## fluorinated m-HfO₂(1̄11) with 18.3 F/nm², ligand transfer F* + BCl3 → Cl* + BFCl2, which hands Cl to a top Hf atom (originally bonded to 5 F and 3 O; already with 2 Cl in place of as many F; already 2.8 Å from its original site), A = 1.31 nm² per surface cell
HSE06-D3(BJ)//r²SCAN+rVV10 results
remark: not checked against measurements; other bonds change too; the starting surface has a lower form; the surface is metastable, as it has a lower form
reaction energy (from the separated reactants to the separated products): -0.24 eV
reaction energy (from the separated reactants to the adsorbed products, before desorption): -1.27 eV
desorption energy of the gaseous product: 1.03 eV

## cubic copper (Cu) in Fm3̄m, N atom adsorption on the (111) surface, unreconstructed vicinal (557) surface with A-type steps (close-packed, square microfacet), terrace width 12.4 Å, one N per 7.6 Å of step length, N in the hcp hollow site at the terrace center, bound to 3 terrace Cu atoms
PBEsol results
height above the unrelaxed terrace: 1.04 Å
shortest N-Cu distance: 1.82 Å

## 4H-SiC (P63mc) with In on 2.08% of the Si sites (1.0×10²¹ cm⁻³), periodic array of neutral dopants, site beside 4 C (hexagonal), at the undoped r2SCAN lattice, site symmetry 3m, no spin-orbit coupling
LAK on r²SCAN geometries results
remark: not checked against measurements; another form is close in energy, and other methods may prefer it; the mass is rough, as the band is strongly mixed
band velocity relative to the undoped band's (corrected for the array's band folding, at the Fermi surface): 0.71

## monatomic N adsorbate on a slab of Ru(0001) with H filling every fcc hollow, coverage of 0.99 nm⁻²
r²SCAN+rVV10 results
remark: at best metastable, as a reacted form is lower in r2SCAN+rVV10; a bond of the surface opens
net Bader charge on the adsorbate: -0.79 e
work function change on adsorption: 0.13 eV
magnitude of the adsorbate's Hirshfeld spin moment: 0.00 μB

## the aqueous cleavage of the Ge-F bond of [GeF5-F]²⁻ by acid hydrolysis with H3O⁺, 3 further explicit waters, etchant at 1 mol/L, an alternative to the lowest path found, dissociative path
r²SCAN-D4/SMD//B3LYP-D4 results
remark: this method missed its lab check; the vibrations don't confirm a saddle
Gibbs energy barrier at 25 °C (largest rise from the reactants or any minimum reached first): 74.3 kJ/mol

## gaseous InH3(AsH3), name: (arsine)trihydridoindium
ωB97M-V//ωB97X-D3(BJ) results
H 1s share of the extra electron's orbital in the relaxed anion: 35 %
In 5p share of the extra electron's orbital in the relaxed anion: 29 %
As 4p share of the extra electron's orbital in the relaxed anion: 16 %
As 4s share of the extra electron's orbital in the relaxed anion: 5 %
In 5s share of the extra electron's orbital in the relaxed anion: 5 %
share of the extra electron's orbital in the relaxed anion that lies outside the free atoms' occupied shells: 9 %

## reaction Ru(acac)3(g) + SiH3CH3(g) → RuSi(s) + 2 CH2CCCCH2(g) + 6 CO(g) + 19/2 H2(g), acac: acetylacetonate
optB88-vdW//rev-vdW-DF2 results
remark: this method missed its lab check, putting depositions too far uphill
electronic reaction energy: 16.03 eV
reaction free energy with each gas at 1 bar (200 °C): 3.10 eV
reaction free energy with each gas at 1 bar (300 °C): 0.89 eV
reaction free energy with each gas at 1 bar (400 °C): -1.32 eV

## gas-phase reaction SiCl3(CH2CH2CH3) + SiH3OSiOSiH3 → SiCl(OSiH3)2(SiCl2(CH2CH2CH3)), second reactant: a molecular model of a twofold Si, which is a silylene; surface modeled: silica
transition-state theory with Eckart tunneling on PBE0-D3(BJ)//ωB97X-D3(BJ) results
remark: not checked against measurements
log10 of the rate constant in cm³ molecule⁻¹ s⁻¹ (100 °C, high-pressure limit): -20.9
log10 of the rate constant in cm³ molecule⁻¹ s⁻¹ (200 °C, high-pressure limit): -19.8
log10 of the rate constant in cm³ molecule⁻¹ s⁻¹ (300 °C, high-pressure limit): -19.1
log10 of the rate constant in cm³ molecule⁻¹ s⁻¹ (400 °C, high-pressure limit): -18.6